DFT results

Formula & Space group & Case & Functional & Remark & Result \\
\hline
reaction TaCp(CO)4(g) + Si2H6(g) → TaSi2(s) + 5/2 C2H4(g) + 4 CO(g) + 1/2 H2(g) & - & - & CCSD(T) with measured sublimation enthalpies and rev-vdW-DF2's formation energy of the solid & - & ΔH$_{r}$ at 298 K 0.18 eV \\
freestanding ZrO$_{2}$ membrane with (010) faces and 2 cation layers, derived from the polar oIII polymorph (Pca2_1) & - & polar axis c, bare & r2SCAN+rVV10 & not checked against measurements; the film left that phase as it relaxed, and what it became depends on the search & ECN of cation layer 1 from each surface, averaged over the two sides 4.7 \\
beta-trisilicon tetranitride & P6$_{3}$/m & pair made of a Ge-for-Si substitution and a H interstitial defect (Ge$_{\mathrm{Si}}$–H$_{\mathrm{i}}$), charge +1 & DFT-r2SCAN & - & average Bader charge of 2 N atoms 2.9 Å from the defect center -2.33 e; N Bader charge (one atom, 3.3 Å from the defect center) -2.33 e; average Bader charge of 2 Si atoms 3.3 Å from the defect center 3.11 e; Si Bader charge (one atom, 3.6 Å from the defect center) 3.12 e; N Bader charge (one atom, 3.7 Å from the defect center) -2.33 e \\
ZrN (zirconium(III) nitride) & Fm$\bar{3}$m & Al interstitial defect (Al$_{\mathrm{i}}$) & DFT-r2SCAN & not checked against measurements & dissolution energy of Al, referenced to bulk Al 8.25 eV \\
c-boron monophosphide & - & Si-for-B substitution (SiB), charge +1, no free-carrier scattering, 1e20 defects/cm³, 300 K, relaxation-time approximation & PBEsol (partly with r2SCAN force constants) + T-matrix and Boltzmann transport & the same calculation in r2SCAN missed its lab check on dopants that give free carriers & phonon frequency at 50% cumulative lattice thermal conductivity 3.9 THz; phonon MFP Λ at κ$_{cum}$/κ$_{L}$ = 50% 920 nm \\
amorphous SiO$_{2}$ surface with an OH density of 4.1 nm⁻² & - & reaction O-H* + Ru(cymene)(chd) → O-Ru(chd)(cymene·H)* (Ru(cymene)(chd) = (1,3-cyclohexadiene)(p-cymene)ruthenium), 1.45 nm² cell & ωB97M-V//r2SCAN+rVV10 & r2SCAN+rVV10 missed its lab check on barriers; a lower path may exist; one patch of a glass that a learned potential made; the reference surface relaxed to a lower form; the slab has a lower form & E$_{TS}$ relative to the separated reactants 0.53 eV \\
gas-phase negative ion formation via e⁻ + SnF$_{3}$ → SnF$_{2}$ + F⁻ & - & - & ωB97M-V//ωB97X-D3(BJ) & not checked against measurements & thermochemical onset at 0 K -0.77 eV \\
single Pb adatom on a free-standing h-BN monolayer containing a single B vacancy & - & at the transition state for passing through & r2SCAN+rVV10 & - & perpendicular distance from the mid-plane of the sheet 0.63 Å; net Bader charge of Pb 1.37 e; Hirshfeld spin moment of Pb 0.29 Bohr magnetons; N↑ − N↓ 1 Bohr magnetons; shortest Pb–N interatomic distance 2.06 Å; sheet distortion energy (E$_{dist}$) 2.50 eV \\
amorphous indium gallium zinc oxide with an atomic ratio of In:Ga:Zn = 1:3:2 & - & O atom (bonded to 4 Zn; 3.80 Å from the defect) at interstitial H (charge +1; as a hydroxyl; nearest metals Ga at 2.5 Å, Zn at 2.6 Å, Zn at 2.6 Å, Zn at 2.7 Å and Zn at 2.7 Å) & LAK on r2SCAN geometries & such values missed their lab check; a learned potential made the glass & ¹⁷O quadrupolar coupling constant C_Q -1.88 MHz \\
[Cr(C$_{2}$H$_{3}$N$_{3}$)(H$_{2}$O)$_{5}$]3+ = [Cr(C$_{2}$H$_{3}$N$_{3}$)(OH)(H$_{2}$O)$_{4}$]2+ + H+ (aqueous) & - & ligand, in any protonation state: 1,2,4-triazole & r2SCAN-D4/SMD//B3LYP-D4 with no outer waters and a literature proton hydration energy & the same calculation in ωB97M-V/SMD missed its lab check; the method's mean absolute error on like measurements is 4.0 log units & negative base-10 logarithm of the acid dissociation constant at 25 °C -4.5 \\
isolated system of one neutral rubidium atom and one neutral barium atom & - & lowest electronic state found, spin-unrestricted & scalar-relativistic Hartree-Fock & unlike r2SCAN's & number of excess majority-spin electrons at a distance of 0.5 Å 3; number of excess majority-spin electrons at a distance of 0.6 Å 3; number of excess majority-spin electrons at a distance of 1.2 Å 5; number of excess majority-spin electrons at a distance of 1.3 Å 3 \\
A15 V$_{3}$Sb & - & r2SCAN structure & LAK & - & ballistic conductance per unit area across the (001) plane 0.211 ×10¹⁵ S/m²; ballistic conductance per unit area across the (110) plane 0.220 ×10¹⁵ S/m²; ballistic conductance per unit area across the (111) plane 0.222 ×10¹⁵ S/m² \\
h-boron nitride & P6$_{3}$/mmc & Ni interstitial defect (Ni$_{\mathrm{i}}$) & DD-RSH-CAM & a lower state may be missing; this method missed its lab check on levels & ZPL energy for electron capture by the +2 charge state 4.46 eV; relaxation energy for electron capture in charge state +2 0.60 eV; average vibrational quantum for electron capture by a centre of charge +2 117 meV; S (Huang–Rhys, lower bound) for e⁻ capture at q = +2 5.1; classical electron capture barrier for charge state +2 6.26 eV; PL band maximum ħω_max for radiative capture of a CBM electron in charge state +2 3.86 eV \\
diamond cubic Si & Fd-3m & Ta on Si's site, charge -1, spin 1, about Td symmetry, nucleus: Si with 4 Si at 2.34 to 2.36 Å, 3.89 Å from the atom with the most spin, mean of 12 alike & PBEsol on HSE06 geometries & the isotropic part lacks core polarization & isotropic hyperfine constant a(²⁹Si) -29.1 MHz; anisotropic part b of the silicon-29 hyperfine interaction (where A∥ = a + 2b) -0.58 MHz \\
gaseous InHFCl & - & name: chlorofluorohydridoindium & binary-encounter-Bethe (BEB) theory on Hartree-Fock orbitals with an ωB97M-V threshold & not checked against measurements & total electron-impact ionization cross section at 100 eV 7.82 Å²; total electron-impact ionization cross section at 200 eV 6.64 Å²; total electron-impact ionization cross section at 500 eV 4.18 Å²; total electron-impact ionization cross section at 1000 eV 2.62 Å² \\
atomic N adlayer on the Sc/Si-terminated ScSi(010) surface (c < a < b) & - & 1.16 nm² cell & optB88-vdW//rev-vdW-DF2 & not checked against measurements; the surface itself rearranges; at best metastable in rev-vdW-DF2; lies above a mixture of thinner and denser layers in rev-vdW-DF2 & average formation energy per adsorbate at a coverage of 10.3 nm⁻², relative to gas-phase N$_{2}$ -1.32 eV \\
gas-phase dissociative ionization e⁻ + GaMe(NHMe) → GaMe + NHMe⁺ (rearranged) + 2 e⁻ & - & - & PBE0-D3(BJ)//ωB97X-D3(BJ) & not checked against measurements & thermochemical onset at 0 K 7.90 eV \\
gas-phase dissociative ionization e⁻ + InMe(NH3) → InMe + NH3⁺ + 2 e⁻ & - & - & PBE0-D3(BJ)//ωB97X-D3(BJ) & not checked against measurements & thermochemical onset at 0 K 10.35 eV \\
the first intermediate in the aqueous cleavage of the Si-O bond of SiH-O at a corner of the cage Si4O6, whose other corners bear H (a cluster model of hydrogen silsesquioxane) by water & - & 3 further explicit waters, in pure water, associative path; at this point: adduct & B3LYP-D4/C-PCM & - & internuclear distance of the scissile Si–O bond to the leaving group 1.706 Å \\
amorphous InGaZnO4 of low density (5.53 g/cm³) & - & In atom (bonded to 4 O; to 5 O without the defect; 2.06 Å from the defect) at an O vacancy (charge +2; the missing O was bonded to 1 In and 2 Ga; nearest metals In at 2.1 Å, Ga at 2.6 Å, Ga at 2.6 Å, In at 3.3 Å and Zn at 3.4 Å) & DFT-r2SCAN & not checked against measurements; a learned potential made the glass; without the cell's charged background, about 0.2 eV higher per unit of positive charge; with the core hole its sign may differ & initial-state chemical shift of the In 1s binding energy from its mean in the defect-free film 0.82 eV; In 1s binding energy shift without final-state effects, relative to the same atom in the absence of the defect 0.43 eV \\
gaseous TeMe(NCO) & - & - & PBE0-D3(BJ) & - & μ 3.48 D; HOMO eigenvalue -6.19 eV; calculated E$_{gap}$ (HOMO-LUMO) 4.28 eV; zero-point correction 130.3 kJ/mol; standard absolute molar entropy, 298 K 351 J/(mol K); harmonic frequency of the mode with the highest IR intensity 2340 cm⁻¹ \\
cleavage of the SnF$_{2}$(NH$_{2}$)–F bond in gas-phase SnF$_{3}$(NH$_{2}$) & - & - & CCSD(T)//ωB97X-D3(BJ) & not checked against measurements & energy required to break the bond at T = 0 K 4.78 eV \\
α-Al$_{2}$O$_{3}$(0001) hydroxylated to 15.3 bridge-bonded OH per nm² & - & ordered monolayer of the aminosilane C8H21NSi (O-H* + R-SiMe2(NMe2) → O-SiMe2R* + HNMe2, R = butyl) & BEEF-vdW on rev-vdW-DF2 geometries & this kind of calculation missed its lab check & surface coverage that minimizes the energy per molecule (out of 2.04, 2.56 and 3.41) 2.04 molecules/nm² \\
one Ti adatom on pseudomorphic 2 ML Ti/Ta(110) & - & - & r2SCAN+rVV10 & not checked against measurements; the added element's arrangement is assumed & lowest hopping diffusion barrier 0.235 eV; hopping diffusion barrier along the second easiest direction 0.319 eV \\